{"formula": "amorphous In-Ga-Zn oxide (In:Ga:Zn = 2:3:1)", "case": "Zn atom (neighbours O at 1.85, 1.92, 1.99 and 2.11 Å; nearest metal Zn at 2.72 Å), defect-free, quenched sample 6", "xc": "r2SCAN meta-GGA", "remark": "not checked against measurements; a learned potential made the glass", "ΔE_B(Zn 1s, initial state) with respect to the pristine-film Zn average [eV]": -0.02}
{"formula": "As vacancy near the interface of Al2O3 on As-terminated GaAs(001)", "case": "6.5 Å into the GaAs from interface 1, the upper As-terminated (001) face of GaAs against Al2O3, at a site bonded to 4 Ga", "xc": "TASK", "remark": "one site in one model; shallow levels aren't counted; the defect moves or rebonds away from this site", "energetically favoured charge state with E_F at the top of the GaAs valence band [e]": 1, "charge state with the lowest formation energy for E_F at the CBM of GaAs [e]": -3}
{"formula": "amorphous Ga-Zn-O with Ga:Zn = 1:1", "case": "Ga atom (bonded to 4 O at 1.83 to 1.85 Å), sample 5, generated by quenching, no defect introduced", "xc": "r2SCAN meta-GGA", "remark": "such values missed their lab check; a learned potential made the glass", "⁷¹Ga QCC (C_Q) [MHz]": -11.1, "quadrupole asymmetry parameter η": 0.39}
{"formula": "hydroxylated α-cristobalite SiO2(101) (single silanols, 4.9 OH/nm²)", "case": "band of the symmetric Ga-C stretch of CH3 bonded to Ga (mixed with the Ga-O stretch of O bonded to Ga and Si; motion of the slab's own bonds; 2 modes per cell) at the reacting site after the step O-H* + GaMe3 → O-GaMe2* + CH4, computational cell 1.6 nm² in area", "xc": "r2SCAN+rVV10", "remark": "the product may have lower forms", "mean bond length ⟨r⟩ of the stretching bonds [Å]": 1.946, "Cartesian interatomic force constant along the bond [eV/Å²]": 12.8}
{"formula": "surface reaction CH3O* → CH3* + O* on aluminum-terminated D023-ZrAl3(110)", "xc": "r2SCAN+rVV10//rev-vdW-DF2", "remark": "the same calculation in rev-vdW-DF2 missed its lab check", "transition-state energy relative to the adsorbed reactant [eV]": 1.40}
{"formula": "bare Si0.5Ge0.5(100) slab with surface dimers buckled in a p(2 × 2) pattern", "case": "Al atom (bonded to 2 C and Cl, and to Ge of the surface) of intact adsorbed AlMe2Cl, coverage 0.82 × 10¹⁴ cm⁻²", "xc": "PBEsol ΔSCF on r2SCAN+rVV10 geometries", "remark": "not checked against measurements; one random arrangement of the alloy; at best metastable, as a reacted form is lower", "Al 2p3/2 binding energy shift relative to Al bonded to 2 C and Cl in gas-phase AlMe2Cl [eV]": -2.53}
{"formula": "reaction chd* → cyclo[CH2CHCHCHCHCH]* + H* on Ru(0001) precovered with 1.3 dmpd per nm²", "case": "1.59 nm² cell, chd: 1,3-cyclohexadiene, dmpd: 2,4-dimethylpentadienyl", "xc": "r2SCAN+rVV10//rev-vdW-DF2", "remark": "the same calculation in rev-vdW-DF2 missed its lab check on clean surfaces' barriers; any barrier to entering the layer is left out", "E_TS relative to the gas-phase reactant [eV]": -2.29}
{"formula": "CH–O bond-breaking step HCO* → CH* + O* on Ni-terminated δ-Ni2Si(100) (b < a < c) with 15.3 Si nm⁻² preadsorbed", "case": "slab area 1.05 × 10⁻¹⁴ cm² per cell", "xc": "rev-vdW-DF2", "remark": "this method missed its lab check on clean surfaces' barriers", "transition-state energy relative to the adsorbed reactant [eV]": 0.63, "reverse activation barrier from the separately adsorbed products [eV]": 2.48, "TS energy shift, covered minus clean surface, gas-referenced [eV]": -0.90}
{"formula": "zinc-blende InP", "sg": "F-43m", "case": "Cd on In's site next to Sn on In's site, charge 0, atom: Cd with 4 P at 2.54 to 2.58 Å, part of the defect", "xc": "r2SCAN meta-GGA", "QTAIM atomic charge of Cd in the ground state [e]": 0.60}
{"formula": "amorphous In-Ga-O with In:Ga = 2:1", "case": "O atom (neighbours Ga at 1.95 Å (which has 5 O), In at 2.11 Å (5 O), Ga at 2.17 Å (4 O), In at 2.26 Å (6 O); 2.43 Å from the defect) at an O vacancy with one H 2.8 Å away (charge -1; as H on metal; the missing O was bonded to 2 In and 2 Ga; the metals nearest to the vacant site are In at 1.8 Å, Ga at 1.9 Å, In at 2.2 Å, Ga at 2.5 Å and Ga at 3.6 Å)", "xc": "r2SCAN meta-GGA", "remark": "not checked against measurements; a learned potential made the glass; metals trap two of the electrons, and in HSE06 such forms are almost never as stable as charge +1; includes a lasting rearrangement of the glass; without the cell's charged background, about 0.2 eV higher per unit of positive charge; with the core hole its sign may differ", "ΔE_B(O 1s, initial state) with respect to the pristine-film O average [eV]": -0.01, "O 1s binding energy shift in the initial-state approximation, relative to the same atom without the defect [eV]": 0.46}
{"formula": "HfZrO4 (HZO)", "sg": "Pc", "case": "V(O)–V(Zr), O site, 1 Hf + 2 Zr neighbours at a mean 2.11 Å, net moment 1 μB at charge +1 and 0 μB at charge 0, metastable form at charge +1", "xc": "HISS", "remark": "such values missed their lab check", "E_rel (q = +1, from the q = 0 geometry) [eV]": 1.43, "Huang–Rhys factor for lattice relaxation after the charge-state change 0 → +1, evaluated in charge state +1": 42, "effective phonon energy ħΩ in charge state +1, along the +1/0 configuration coordinate [meV]": 30, "E_rel (q = 0, from the q = +1 geometry) [eV]": 1.55, "Huang–Rhys factor for lattice relaxation after the charge-state change +1 → 0, evaluated in charge state 0": 42, "effective phonon energy ħΩ in charge state 0, along the +1/0 configuration coordinate [meV]": 33}
{"formula": "elementary step HI* → H* + I* on the (110) surface of NiAl terminated by both Al and Ni, pre-covered with 7.5 I per nm²", "case": "slab area 0.94 × 10⁻¹⁴ cm² per cell", "xc": "harmonic transition-state theory on rev-vdW-DF2", "remark": "this method missed its lab check on clean surfaces' barriers; the barrier may be too high, as the path starts above the reactants' lowest state; the layer rearranges into a higher form than its reference, and a lower one may exist", "log10 of the rate constant of the forward reaction in s⁻¹ at 200 °C": 7.0, "log10 of the rate constant of the forward reaction in s⁻¹ at 300 °C": 7.9, "log10 of the rate constant of the forward reaction in s⁻¹ at 400 °C": 8.6, "common logarithm of the reaction probability per surface collision from the gas phase at 300 °C, layer blocking not included": -4.4}
{"formula": "(001) SnF4", "case": "top Sn atom (originally bonded to 6 F) carrying 2 CF3COO (the surface has 2 F fewer), periodic surface cell, 1.65 nm² in area", "xc": "r2SCAN+rVV10", "remark": "a state may be metastable", "atoms-in-molecules (AIM) Bader charge of Sn [e]": 2.68, "summed ligand Bader charge [e]": -1.17, "outward relaxation of the Sn atom [Å]": 1.12, "minimum Sn-surface bond length [Å]": 2.11, "no. of Sn-surface bonds left": 4}
{"formula": "dissociation of adsorbed PtHF5 into adsorbed PtF5 and H on Pt(111)", "xc": "rev-vdW-DF2", "remark": "this method missed its lab check; the path may rise further; only an estimate, as no saddle converged; further bonds break past the saddle", "transition-state energy relative to the adsorbed reactant [eV]": 1.01}
{"formula": "MoSi2 (molybdenum disilicide)", "sg": "P6222", "case": "C40 structure, (11-21)[1-100] shear, all other stress components relaxed", "xc": "r2SCAN meta-GGA", "remark": "treated as a metal, though r2SCAN gives it a small gap", "linear-elastic shear modulus [GPa]": 180}
{"formula": "Fe(110) + adatom", "case": "reaction Fe* + 2 HCl(g) + pyridine(g) → FeCl2(py)(g) + H2(g) (py = pyridine) at the added Fe atom (originally bonded to 4 Fe), periodic surface cell, 1.44 nm² in area", "xc": "r2SCAN+rVV10", "remark": "not checked against measurements", "total reaction energy per atom removed [eV]": -1.49}
{"formula": "Y in place of Hf at the 180° domain wall on (010) in polar orthorhombic (Pca21) HfO2", "case": "with the tetragonal pattern kept and the polar layers in register, at +1% biaxial strain across the polar axis, charge -1, defect at (0, 0, 0) of the non-polar parent's cell, one defect per 53 Å² of wall", "xc": "LDA on r2SCAN+rVV10 geometries", "remark": "not checked against measurements; uncorrected for its images' field, which can attract the wall", "trapping energy of the defect at the domain wall, positive if attractive [eV]": 0.023, "absolute value of the defect energy difference between the two domains [eV]": 0.000}
{"formula": "N substituting for O near the a-HfO2/a-SiO2 interface", "case": "1.3 Å into the amorphous HfO2 from interface 1, at a site bonded to 3 Hf, Fermi level at the VBM of amorphous HfO2, against N2 molecules and O2 molecules", "xc": "HSE06 hybrid DFT", "remark": "one site in one model; not checked against measurements", "defect formation energy in charge state 0 [eV]": 5.36, "defect formation energy in charge state -1 [eV]": 7.31}
{"formula": "TiAl (titanium aluminide)", "sg": "P4/mmm", "case": "Cl(i), at 1 bar Cl2, assuming no compound formation", "xc": "r2SCAN meta-GGA", "remark": "not checked against measurements; run without spin, though r2SCAN would give the crystal moments", "log₁₀ solubility of Cl (Cl/host atomic ratio) at 100 °C": -33.5, "log₁₀ solubility of Cl (Cl/host atomic ratio) at 400 °C": -20.8, "log₁₀ solubility of Cl (Cl/host atomic ratio) at 800 °C": -14.8}
{"formula": "bare (100) face of W", "case": "one impact of a neutral 25 eV He atom, θ = 0°, trajectory passing 1.86 Å from one outermost W and 1.99 Å from a second outermost W, substrate at 0 K", "xc": "PBEsol molecular dynamics", "remark": "not checked against measurements; the slab relaxed to another structure in this functional; one trajectory, not a mean", "relaxed depth d of the He that remains, measured down from the host's highest atom [Å]": -3.9, "distance from the He that stays to the nearest W atom (after relaxing) [Å]": 4.24, "number of bonds of the slab remaining broken among retained atoms, after relaxation": 0.00}
{"formula": "Rh(C2H4)2Cp + PH3 → Rh(C2H4)2(PH2) + CpH (gas phase)", "xc": "ωB97M-V//ωB97X-D3(BJ)", "remark": "this method missed its lab check on activation energies", "activation enthalpy ΔH‡ at 298 K for the singlet pathway from isolated reactants [kJ/mol]": 144.6}
{"formula": "the first transition state in the aqueous oxidation of the Si-Ge bond of SiH2(OH)-GeH3 (a cluster model of SiGe) by H2O2 with HF", "case": "3 further explicit waters, etchant at 1 mol/L, its parts already together, multistep oxidation; at this point: Si-O forms and 5 H transfers", "xc": "B3LYP-D4/C-PCM", "Si–Ge_LG distance (LG: leaving group) [Å]": 2.394, "imaginary frequency magnitude [1/cm]": 379, "forming Si–O bond distance [Å]": 2.271, "angle θ between the incipient bond and the bond to the leaving group (LG) [deg]": 88}
{"formula": "Zr-doped wurtzite AlN with Zr on 6.25% of cation sites and charge-compensating vacancies on 2.08% of cation sites", "case": "(0001) film biaxially strained by +1%, one Al44Zr3N48 SQS, P reversal in 48 f.u., lowest path found, path unconstrained", "xc": "HSE06 on r2SCAN+rVV10 geometries", "computed E_g (at the transition state) [eV]": 3.5}
{"formula": "rutile germanium dioxide", "case": "Tc(Ge), charge +2, spin 1/2, about D2h symmetry, nucleus: Tc with 6 O at 1.88 Å, part of the defect and with the most spin", "xc": "PBEsol on HSE06 geometries", "remark": "transition-metal guests' couplings missed their lab check; the orbital term is left out, and may be large", "⁹⁹Tc Fermi-contact hyperfine constant [MHz]": -122, "⁹⁹Tc dipolar hyperfine constant b (A∥ = a + 2b) [MHz]": -124}